- NbAu2(11-20) slab (P6/mmm), thickness t = 6.9 Å: HLE17 work function 5.32 eV
- U2SbN2(101) slab (I4/mmm), thickness t = 3.6 Å: HSE06 hybrid DFT work function 2.91 eV